Calculated properties

Ba3GaIr2 (P21/c)
functional: DFT (r2SCAN)
formation energy from the elements: -0.4 eV per atom

Pt2ScZr (Cmcm)
functional: DFT (r2SCAN)
formation energy from the elements: -1.2 eV per atom

CuPd4Y5 (P4/mmm)
functional: DFT (r2SCAN)
formation energy from the elements: -0.8 eV per atom

Li3Sc2PuSe6 (C2/m)
functional: DFT (r2SCAN)
formation energy from the elements: -1.8 eV per atom

Ag2Cl9Cs3Pd (P-3m1)
functional: r2SCAN+rVV10
formation energy from the elements: -1.4 eV per atom

Br6K2Ni (Fm-3m)
functional: r2SCAN+U+rVV10
formation energy from the elements: -1.0 eV per atom

C22H18CdN8O8 (P-1)
functional: r2SCAN+rVV10
formation energy from the elements: -0.2 eV per atom

CsMgNaO2 (C2/c)
functional: DFT (r2SCAN)
formation energy from the elements: -1.9 eV per atom